Computed values

Q: What does r2SCAN meta-GGA give for MnAu₇ in Fm3̄m, no. 225?
A: The magnitude of the Mn spin magnetic moment with spin-orbit coupling is 4.42 μB.

Q: What does r2SCAN+U give for Sr₂PuRuO₆ in P2₁/c, no. 14?
A: The μ_0M is 0.17 T.

Q: What does r2SCAN meta-GGA give for LaAg₆Ga₂ in P4/mmm, no. 123 (remark: metallic, and in good metals electrons carry most of the heat)?
A: The B/G is 3.47, the longitudinal sound velocity is 3.74 km/s, the transverse sound velocity is 1.71 km/s, the mean acoustic wave velocity is 1.92 km/s, the characteristic Debye temperature Θ is 213 K and the minimum lattice thermal conductivity is 0.55 W/(m K).

Task: estimate the r2SCAN meta-GGA result for Mg₁₄CuBi in P6̄m2, no. 187.
Answer: 450 nm reflectance 85 %, 550 nm reflectance 85 %, 633 nm reflectance 85 % and 650 nm reflectance 84 %

Q: What does r2SCAN+rVV10 give for Cs₂PdH₂ in Pnnm, no. 58?
A: The E(VB) − E(VB−1) is 0.02 eV.

Q: What does r2SCAN+rVV10 give for Rb(NH₃)₂Se in C2/c, no. 15?
A: The unscreened free-electron (Drude) plasma energy is 2.56 eV, the minimum unscreened ħω_p over polarizations is 0.02 eV, the lowest plasmon excitation energy is 2.11 eV, the onset of interband transitions is 2.52 eV, the energy width of the transparent range above the plasmon is 0.41 eV and the absorptance averaged over the solar spectrum in the opaque limit is 73 %.

Q: What does r2SCAN meta-GGA give for PaAgSbN in P4/nmm, no. 129?
A: The absorptance averaged over the solar spectrum in the opaque limit is 50 %, the T_lum (film thickness 10 nm) is 22 %, the hyperbolic bandwidth is 0.00 eV and the mean imaginary dielectric constant ε₂ due to interband transitions at wavelengths of 800 to 2500 nm is 16.

Task: estimate the r2SCAN meta-GGA result for Zr₃Ru₄Sb in R3̄m, no. 166.
Answer: Zr 4d projected DOS at the Fermi level (states/eV per Zr atom) 0.34, Ru 4d projected DOS at the Fermi level (states/eV per Ru atom) 0.72, Sb 5s projected DOS at the Fermi level (states/eV per Sb atom) 0.020 and Sb 5p projected DOS at the Fermi level (states/eV per Sb atom) 0.37

Task: estimate the r2SCAN meta-GGA result for Zr₂FePtSb₂ in I4̄2d, no. 122.
Answer: effective mass of electrons 2.10 m0

Q: What does r2SCAN meta-GGA give for ScTi₂Ir₃ in P4/mmm, no. 123?
A: The CIE L* is 79, the a* coordinate in CIELAB color space is 1, the CIE 1976 b* coordinate is 3 and the chroma C* is 3.

Q: What does r2SCAN meta-GGA give for KSr₄(BO₃)₃ in Ama2, no. 40?
A: The principal component of the electric field gradient at the potassium site is -1.65 ×10²¹ V/m², the η_Q(K) is 0.37, the size of the K NMR quadrupolar coupling C_Q is 2.40 MHz and the maximum potassium nuclear quadrupole resonance (NQR) frequency is 1.23 MHz.

Task: estimate the r2SCAN+rVV10 result for C₁₂H₁₅Cl₂CoN₄O in P1̄, no. 2.
Answer: density-of-states mass of conduction electrons 9.1 m0, N_c at 300 K 6.9e+20 cm^-3, splitting between the lowest and second-lowest conduction bands 0.03 eV, valence-band hole effective mass 41 m0, valence-band density-of-states effective mass 16 m0 and N_v at 300 K 1.7e+21 cm^-3

Q: What does r2SCAN meta-GGA give for Ti₂TaNi₂Al₅ in P4/mbm, no. 127?
A: The 450 nm reflectance is 43 %, the 550 nm reflectance is 53 %, the 633 nm reflectance is 57 % and the 650 nm reflectance is 58 %.

Q: What does HSE06 hybrid DFT give for CsCl-type RbBr in Pm-3m?
A: The computed bandgap energy is 5.4 eV.
In the lab, RbBr (rocksalt, Fm-3m) shows a band gap of 7.4 eV.

Q: What does r2SCAN+rVV10 give for C₁₄H₁₇ClN₂O₃ in P1̄, no. 2?
A: The principal component of the electric field gradient at the chlorine site is 35.4 ×10²¹ V/m², the η_Q(Cl) is 0.02, the size of the Cl NMR quadrupolar coupling C_Q is 70.0 MHz and the maximum chlorine nuclear quadrupole resonance (NQR) frequency is 35.0 MHz.

Task: estimate the r2SCAN+rVV10 result for Ge₃Te₂Se in P3m1, no. 156.
Answer: band center ε_5p − E_VBM of occupied Te states -3.31 eV, selenium 4p occupation number per atom 4.3 and band center ε_4p − E_VBM of occupied Se states -3.54 eV